DD-r2SCANH run on mercury lead fluoride (HgPbF6) (space group R-3), cell parameters taken from HgSnF6 finished: computed Eg (direct) = 4.980 eV
HSE12s run on intermetallic Ca2Au2Ga (space group C2/m) finished: DOS within ~0.4 eV of EF = 0.386 states/eV per atom
r2SCAN run on intermetallic Ti3Mo2Pt (space group P4/mmm), pressurized to 2 GPa finished: volume strain εV = -1.018 %
LDA run on intermetallic CsKIn2Pb2 (space group P4mm) (remark: doubtful) finished: DOS within ~0.2 eV of EF = 0.172 states/eV per atom
SCAN+rVV10 run on Pb2In2O5 (space group P4/mmm) finished: cell volume per atom = 15.4 Å^3/atom
r2SCAN run on La4N2S3 (space group C2/c) finished: shortest N–X distance (X in the first shell) = 2.347 Å, maximum first-shell N–neighbour separation r_max = 2.394 Å
r2SCAN run on YTaB4 (space group P6/mmm), on the lattice of YVB4 finished: resistivity ρ at 300 K = 6.4 μΩ-cm
PBEsol run on intermetallic KLiBe2Bi2 (space group P-3m1) (remark: without LO-TO splitting) finished: top zone-centre optical mode = 425 cm⁻¹
EAM (force field) run on intermetallic TiNi5 (space group Cmmm) (remark: without LO-TO splitting) finished: top zone-centre optical mode = 342 cm⁻¹
HISS+SOC run on lead hafnium titanium oxide (Pb2HfTiO6) (space group Imm2), pressurized to 12 GPa finished: cell volume per atom = 12.8 Å^3/atom
r2SCAN run on intermetallic BaPtAu4 (space group Cmmm), pressurized to 1 GPa finished: lowest optical phonon frequency at Γ (imaginary shown as negative) = 49.15 cm⁻¹
HSE06 run on Li2PbGeTe3Se (space group Cm) finished: cell volume per atom = 29.7 Å^3/atom
r2SCAN run on ZnSiPSb (space group Cc) finished: shortest Si–X distance (X in the first shell) = 2.280 Å, maximum first-shell Si–neighbour separation r_max = 2.575 Å
LAK run on CdPbF6 (space group R-3), +3% biaxial strain in the (0001) plane, other dimensions held finished: computed energy band gap = 3.08 eV
MVS run on MgGa2SiN4 (space group I-42m), -1.5% biaxial strain in the (001) plane finished: computed energy band gap = 3.77 eV
HSE06 run on Rb3Cr3Se5S (space group Cm) finished: total magnetic moment per atom = 0.75 μB per atom
r2SCAN run on ordered Mg0.5Zn0.5Se (space group R-3m) (remark: without LO-TO splitting) finished: top zone-centre optical mode = 272 cm⁻¹
r2SCANh+SOC run on In2IClBr4 (space group P1) finished: computed energy band gap = 3.24 eV
PBEsol run on cadmium mercury sulfide (CdHg6S7) (space group R3m) finished: C44 = 13.80 GPa, νH = 0.379, longitudinal acoustic velocity (polycrystalline average) = 3.364 km/s, isotropic aggregate VS = 1.487 km/s, Debye temperature (elastic) = 170.3 K
r2SCAN run on silver aluminum gallium sulfide (Ag2AlGaS4) (space group I-4) finished: hole conductivity effective mass (directional harmonic mean) = 0.758 m0
r2SCAN0 run on cadmium tin oxide (Cd2Sn3O8) (space group C2/m), pressurized to 1.5 GPa finished: cell volume per atom = 13.1 Å^3/atom
PBEsol run on RbTlGeCl5Br (space group Imm2) finished: isotropic aggregate VS = 1.353 km/s, Debye temperature (elastic) = 150.2 K
r2SCAN run on rubidium silver gold sulfide (RbAg2AuS2) (space group C2/m), biaxial ε∥ = -0.8%, (010) plane finished: maximum first-shell Rb–neighbour separation r_max = 4.139 Å
LDA run on MgIrZn (space group Amm2) finished: computed energy band gap = 0.00 eV
r2SCAN+rVV10 run on Zn4S2SeTe (space group I-42m) finished: me* = 0.17 m0
r2SCAN run on InB3Sb4 (space group Cm) finished: cell volume per atom = 21.8 Å^3/atom
r2SCAN+SOC run on lithium silver gallium selenide (LiAgGa2Se4) (space group I-4) finished: me* = 0.18 m0
TM run on intermetallic Hf5Cd (space group P4/mmm), +1% uniaxial deformation along [100] finished: DOS within ~0.2 eV of EF = 1.143 states/eV per atom, ΔE vs. the undeformed cell = 0.839 meV per atom, uniaxial stress σ (positive in tension) = 1.167 GPa
HISS+SOC run on intermetallic LiPd2Sn (space group Fm-3m) finished: DOS within ~0.2 eV of EF = 0.301 states/eV per atom, Fermi-surface average of vF = 11.46 10⁵ m/s
MACE-MPA-0+D3(BJ) (machine-learned potential) run on Ga2Si4O11 (space group P-1) finished: cell volume per atom = 13.8 Å^3/atom
r2SCAN run on CdMg3Se2STe (space group Cm) finished: lowest optical phonon frequency at Γ (imaginary shown as negative) = 57.81 cm⁻¹
HSE06 run on sodium bismuth hafnium oxide (NaBiHf2O6) (space group Imm2), -1% uniaxial deformation along [001] finished: computed Eg (direct) = 4.511 eV, ΔE vs. the undeformed cell = 0.749 meV per atom, uniaxial stress σ (positive in tension) = -1.750 GPa